First-principles data

| Formula | Symmetry | System | Method | Remark | Surface formation energy [J m-2] |
|---|---|---|---|---|---|
| (111) monoclinic B2Po2O7 surface | No. 12 | - | PBEsol | perhaps lowered by a distortion | 0.3 |
| Pt8GeB3 | P-3m1 | (20-21) surface | r2SCAN | - | 1.2 |